Simulation summary

Crystal & Space group & Functional & Hole conductivity effective mass (directional harmonic mean) [m_e] \\
\hline
Mg$_3$SeTe$_2$ & #164 & DFT-r2SCAN & 0.372 \\